Calculated properties

Compound; System; Theory; Remark; Infrared intensity I_⊥ (per cell, field perpendicular to the surface plane) [km/mol]
α-cristobalite SiO2(101) with 4.9 single silanols per nm²; "band of the twist of CH2 bonded to C and N (mixed with the rock of CH3 bonded to C; one mode per cell) at the reacting site after the step O-SiMe3* + SiH2(NEt2)2 → O-SiH2(NEt2)* + SiMe3(NEt2) (earlier: SiMe3(NMe2) binds at O-H and loses NMe2 as HNMe2), 1.6 nm² cell"; r2SCAN+rVV10; "not checked against measurements; the product may have lower forms"; 1.0